Q: What does r2SCAN with HSE06 band edges give for interstitial N in Mg2NF (I41/amd)?
A: The unpaired electron count at charge +2 is 1, the unpaired electron count at charge +1 is 2, the unpaired electron count at charge 0 is 1 and the unpaired electron count at charge -1 is 0.00.

Task: estimate the r2SCAN with HSE06 band edges result for Li on Zn's site in Zn2SeS (P-4m2) (remark: further charges may be stable).
Answer: unpaired electron count at charge 0 1 and unpaired electron count at charge -1 0.00

Q: What does r2SCAN with HSE06 band edges give for a tellurium vacancy (V_Te) in BaSrAg2Te2F2 (P4mm) (Wyckoff position 1a (0, 0, 0.81)) (remark: further charges may be stable)?
A: The unpaired electron count at charge +2 is 0.00, the unpaired electron count at charge 0 is 0.00, the unpaired electron count at charge -1 is 1 and the unpaired electron count at charge -2 is 0.00.

Task: estimate the r2SCAN+rVV10 with HSE06 band edges result for fluorine-site sulfur (S_F) in VOF3 (P21/c) (4e site (0.15, 0.64, 0.05)).
Answer: unpaired electron count at charge +3 2, unpaired electron count at charge +2 1, unpaired electron count at charge +1 0.00, unpaired electron count at charge 0 1 and unpaired electron count at charge -1 0.00

Q: What does r2SCAN+rVV10 with HSE06 band edges give for an aluminum vacancy (V_Al) in GaAl3Sb4 (P-43m)?
A: The unpaired electron count at charge +1 is 0.00, the unpaired electron count at charge 0 is 3, the unpaired electron count at charge -1 is 2, the unpaired electron count at charge -2 is 1 and the unpaired electron count at charge -3 is 0.00.

Task: estimate the r2SCAN+rVV10 with HSE06 band edges result for interstitial H in WSeS (P-3m1).
Answer: unpaired electron count at charge +1 0.00, unpaired electron count at charge 0 1 and unpaired electron count at charge -1 0.00

Q: What does r2SCAN+rVV10 with HSE06 band edges give for bismuth on the gallium site (Bi_Ga) in Bi3GaS6 (Cmc21) (remark: further charges may be stable)?
A: The unpaired electron count at charge +2 is 0.00, the unpaired electron count at charge +1 is 1 and the unpaired electron count at charge 0 is 0.00.

Task: estimate the r2SCAN+rVV10 with HSE06 band edges result for Fe on Te's site in TeSe2 (R-3m) (remark: further charges may be stable).
Answer: unpaired electron count at charge +1 3 and unpaired electron count at charge -1 5

Q: What does r2SCAN with HSE06 band edges give for cadmium-site lithium (Li_Cd) in K2CdO2 (Pbcn)?
A: The unpaired electron count at charge +1 is 2, the unpaired electron count at charge 0 is 1 and the unpaired electron count at charge -1 is 0.00.

Q: What does r2SCAN with HSE06 band edges give for C on O's site in Sn3O4 (P42/mbc) (site 8h at 0.1 0.62 0) (remark: further charges may be stable)?
A: The unpaired electron count at charge 0 is 0.00, the unpaired electron count at charge -1 is 1 and the unpaired electron count at charge -2 is 0.00.

Q: What does r2SCAN with HSE06 band edges give for antimony-site nitrogen (N_Sb) in half-Heusler DyPtSb?
A: The unpaired electron count at charge 0 is 0.00 and the unpaired electron count at charge -1 is 1.

Task: estimate the r2SCAN with HSE06 band edges result for an arsenic vacancy (V_As) in MgZn2(AsO4)2 (P21/c).
Answer: unpaired electron count at charge -3 0.00 and unpaired electron count at charge -5 0.00

Task: estimate the r2SCAN with HSE06 band edges result for interstitial O in Hf3SnO8 (P2).
Answer: unpaired electron count at charge +2 0.00, unpaired electron count at charge +1 1, unpaired electron count at charge 0 0.00 and unpaired electron count at charge -2 0.00

Task: estimate the r2SCAN+rVV10 with HSE06 band edges result for a selenium self-interstitial (Se_i) in zinc-blende MgSe.
Answer: unpaired electron count at charge +2 0.00, unpaired electron count at charge +1 1, unpaired electron count at charge 0 0.00 and unpaired electron count at charge -2 0.00

Q: What does r2SCAN with HSE06 band edges give for an oxygen vacancy (V_O) in RbBaScSi3O9 (P21/c) (4e site (0.1, 0.71, 0.0)) (remark: further charges may be stable)?
A: The unpaired electron count at charge +2 is 0.00, the unpaired electron count at charge +1 is 1 and the unpaired electron count at charge 0 is 0.00.

Q: What does r2SCAN with HSE06 band edges give for copper on the indium site (Cu_In) in CuAu-ordered CuInS2 (P-4m2) (remark: further charges may be stable)?
A: The unpaired electron count at charge 0 is 2 and the unpaired electron count at charge -1 is 1.